## Cs4BiAsO5 (Cm)
r2SCAN results
ρ_calc: 5.057 g cm⁻³
avg. NN distance rNN: 2.300 angstrom
length of lattice vector a: 10.55 angstrom
b: 6.954 angstrom
c: 8.152 angstrom
β (conventional cell): 100.5 degrees

## Ni₂Pt₂Ru₃Mn₃ (P4mm, tetragonal)
PBEsol results
remark: not the ground state
near-Fermi-level density of states (DOS, window half-width ≈ 0.2 eV): 1.156 states/eV per atom
near-EF spin polarization: -1.32 %
highest spin moment of any atom: 3.374 μB

## C₃H₉Br₂ITe (C2/c, monoclinic)
PBEsol results
θD from the mean sound velocity: 95.83 K

## PtTi (R-3m, rhombohedral)
LDA results
ΔHf: -0.61 eV per atom

## VO2 (Pa-3)
r2SCAN results
near-Fermi-level density of states (DOS, window half-width ≈ 0.4 eV): 0.477 states/eV per atom
near-EF spin polarization: 99.97 %
highest spin moment of any atom: 1.135 μB

## AlHf₃ (Pm-3n, cubic)
HISS results
bulk modulus B: 109 GPa

## Cd6ZnS2Se5 (R3m), -1.2% biaxial strain in the (0001) plane
Stillinger-Weber (force field) results
E_strain: 2.998 meV atom⁻¹
mean biaxial stress (tension positive): -1.558 GPa

## NiO, sheet, on the lattice of SnO
WC results
remark: doubtful
near-Fermi-level density of states (DOS, window half-width ≈ 0.2 eV): 0.692 states/eV per atom
near-EF spin polarization: -38.59 %
highest spin moment of any atom: 0.859 μB

## V₂PbO₆ (P-31m, trigonal), lattice parameters set to CaV₂O₆ values
r2SCAN results
avg. NN distance rNN: 1.918 angstrom
Pb-site bond length averaged over the 6 nearest neighbours: 2.423 angstrom

## C₁₀H₁₀Cl₂N₂Pd (C2/m, monoclinic)
r²SCAN+SOC results
remark: doubtful
me*: 2.26 m₀

## InAl2As3 (Imm2), +1% uniaxial strain along [001]
GFN1-xTB (tight binding) results
E_strain: 0.239 meV atom⁻¹
tension-positive uniaxial stress: 0.346 GPa

## ZnCu₂Ni₂ (R-3m, rhombohedral)
PBEsol results
elastic tensor component C13: 104.5 GPa
elastic tensor component C33: 304.4 GPa
elastic tensor component C44: 53.61 GPa
highest spin moment of any atom: 0.395 μB
isotropic Poisson ratio (VRH): 0.334
polycrystalline longitudinal sound velocity: 5.331 km/s

## ordered HgS₀.₅Te₀.₅ (Pmc2₁, orthorhombic)
Stillinger-Weber (force field) results
V/N: 29.1 Å^3/atom

## Ti2SiN (R-3m)
r2SCAN results
ρ_calc: 4.573 g cm⁻³
avg. NN distance rNN: 2.233 angstrom
length of lattice vector a: 2.980 angstrom
c: 19.53 angstrom
Si-site bond length averaged over the 12 nearest neighbours: 2.846 angstrom

## ZnCo₂Sc₃ (P4/mmm, tetragonal), FM state
PBEsol results
length of lattice vector a: 3.109 angstrom
c: 9.734 angstrom
ρ_calc: 5.614 g cm⁻³
avg. NN distance rNN: 2.695 angstrom

## SnMg₆O₈ (Fm-3m, cubic)
HSE06 results
calculated min. direct gap: 5.612 eV